Simulation summary

The (111) surface of La2CoGa6 (Fm-3m) (ending in 3 Ga over La) was studied in DFT-r2SCAN, where its moment within spheres of topmost atoms (Co) equals 1.23 μB.
A substitutional Sn impurity at the Bi site (Sn_Bi) in BiScB₂O₆ (R3̄, No. 148) was studied in r²SCAN with HSE06 band edges, where its transition level above valence band (+1/-1) equals 2.73 eV and its transition level below conduction band (+1/-1) equals 2.39 eV.
Within DFT-r2SCAN, a random substitutional alloy of Gd₂Ti₁.₇₅Sn₀.₂₅O₇ (Fd3̄m, No. 227) is found to have a mean sizes of spin moments in atomic spheres (Gd) of 6.83 μB.
the (101̄0) Ta₄Sr₅O₁₅ surface (P3̄c1, No. 165) (top layer O, then Sr₂TaO₂, from the bulk band edges) was studied in DFT-HSE06, where its ionization potential equals 6.73 eV.
Y on Au's site in Y3Au3Sb4 (I-43d) (in the growth that favours it most) was studied in r²SCAN with HSE06 band edges, where its formation energy with Fermi level in mid gap equals 4.85 eV.
Within r²SCAN+U, the (011) vanadium(III) oxide surface (Iba2, No. 45) (top layer O, then VO, O and 2 V and, on the other side, top layer VO₂, then V₂O₂) is found to have a mean surface energy of 1.43 J/m², a filled surface states above valence top of 0.27 eV and a mean tensile surface stress averaged over directions of 1.0 N/m.
Within DFT-r2SCAN, the (010) alpha-iron tetraphosphide surface (P2₁/c, No. 14) (top layer 2 P, then Fe, 2 P, 2 P, Fe, 2 P, 2 P and Fe) is found to have a surface energy of 1.51 J/m².
Within r²SCAN+rVV10 with HSE06 band edges, a Sb-on-Al antisite defect (Sb_Al) in ordered In₀.₅Al₀.₅Sb (P4̄m2, No. 115) (at the chemical potential limit most favorable to the defect) is found to have a formation energy with Fermi level at valence band top (charge +2) of 0.56 eV, a formation energy with Fermi level at valence band top (charge +1) of 0.77 eV, a formation energy with Fermi level at valence band top (charge 0) of 1.39 eV, a formation energy with Fermi level at valence band top (charge -1) of 2.70 eV and a formation energy with Fermi level at valence band top (charge -2) of 4.04 eV.
A substitutional F impurity at the O site (F_O) in ordered PbZr₀.₅Ti₀.₅O₃ (P4mm, No. 99) (1b (0.5, 0.5, 0.85)) was studied in r²SCAN with HSE06 band edges (remark: further charges may be stable), where its transition level above valence band (+1/0) equals 2.78 eV and its transition level below conduction band (+1/0) equals 0.70 eV.
the (0001) Fe₇Ta₆ mu phase surface (top layer 2 Ta, then Ta) was studied in DFT-r2SCAN, where its work function equals 4.14 eV.
the (011̄2) Ni₄BaO₈ surface (R3̄m, No. 166) (top layer O, then O and 2 Ni, from the bulk band edges) was studied in DFT-r2SCAN, where its ionization potential equals 6.17 eV.
Within DFT-HSE06, a substitutional Zr impurity at the Sc site (Zr_Sc) in Sc₂Sr₃O₆ (I4/mmm, No. 139) (remark: further charges may be stable) is found to have a transition level above valence band (+1/0) of 3.63 eV and a transition level below conduction band (+1/0) of 0.42 eV.
A self-localized hole in TaTe₄I (P1̄, No. 2) was studied in r²SCAN+rVV10 (remark: no self-trapped carrier was found), where its trapping energy equals 0.00 eV.
the (101̄0) Ge₃Te₂Se surface (P3m1, No. 156) (top layer a half layer of GeTe, then GeSe, from the bulk band edges) was studied in DFT-HSE06, where its ionization potential equals 4.74 eV.
The (011) surface of Nd2US5 (Pnma) (ending in Nd over S) was studied in DFT-r2SCAN, where its surface energy equals 0.68 J/m².
the (001) Sm(NH₂SO₃)₃·H₂O surface (P1̄, No. 2) (top layer O (out of SO), then a half layer of O, H, S (out of SO) and N₂HO) was studied in r²SCAN+rVV10, where its outer atoms move out from slab middle (O) equals 0.25 Å.
the (101) SnPt₄Ni₃ surface (I4/mmm, No. 139) (top layer a half layer of Sn, then Pt) was studied in DFT-r2SCAN, where its surface energy equals 1.94 J/m².
Within DFT-r2SCAN, the (001) In₂Ba₃O₅F₂ surface (I4/mmm, No. 139) (top layer F, then Ba, from the bulk band edges) is found to have an electron affinity of 0.98 eV.
the (101̄0) Ge₃TeSe₂ surface (P3m1, No. 156) (top layer a half layer of GeSe, then GeSe, from the bulk band edges) was studied in r²SCAN+rVV10, where its electron affinity equals 4.19 eV.
A random substitutional alloy of Ba₃V₀.₅As₁.₅O₈ (R3̄m, No. 166) was studied in DFT-HSE06, where its computed band gap with spin-orbit coupling equals 5.67 eV.
Within r²SCAN with HSE06 band edges, a substitutional Mg impurity at the Na site (Mg_Na) in heidornite (Na₂Ca₃B₅O₁₈S₂H₂Cl) is found to have a zero phonon line (hole capture at charge 0) of 6.42 eV, a relaxation energy (hole capture at charge 0) of 1.78 eV, a mean phonon energy (hole capture at charge 0) of 59 meV, a classical barrier to nonradiative capture (hole capture at charge 0) of 3.02 eV, an emission peak if radiative (hole capture at charge 0) of 4.64 eV and an emission width at 300 K (hole capture at charge 0) of 0.84 eV.
the (010) WInO₄ surface (Cmmm, No. 65) (top layer O, then InWO₂, from the bulk band edges) was studied in DFT-HSE06, where its electron affinity equals 4.04 eV.
Within DFT-HSE06, the N vacancy (V_N) in wurtzite-derived Mg₂PN₃ (8b (0.14, 0.2, 0.55)) (remark: further charges may be stable) is found to have a transition level above valence band (-1/-2) of 4.66 eV, a transition level below conduction band (-1/-2) of 0.41 eV, a transition level above valence band (-2/-3) of 4.69 eV and a transition level below conduction band (-2/-3) of 0.37 eV.
Within DFT-r2SCAN, a self-localized hole in ordered Ge₀.₃₁₂₅Si₀.₆₈₇₅ (P1, No. 1) (remark: no self-trapped carrier was found) is found to have a trapping energy of 0.00 eV.